Simulation summary

Ga-on-As substitution close to the Al$_2$O$_3$/In$_{0.5}$Ga$_{0.5}$As(110) heterointerface, 9.1 Å into the In0.5Ga0.5As from interface 2, the lower (110) face of In0.5Ga0.5As against Al2O3, at a site bonded to 2 Ga + 2 In | HSE06 (remark: one site in one model; this method missed its lab check) | Fermi contact coupling of 69Ga at the atom carrying the most spin, charge state +1 -64.0 MHz
N vacancy near the interface of pseudomorphic Al$_{0.5}$Ga$_{0.5}$N on GaN(0001), 4.2 Å into the GaN from interface 1, the Ga face, (0001), of GaN against Al0.5Ga0.5N, at a site bonded to 4 Ga | HSE06 (remark: one site in one model; this method missed its lab check) | Fermi contact coupling of 69Ga at the atom carrying the most spin, charge state +2 78.0 MHz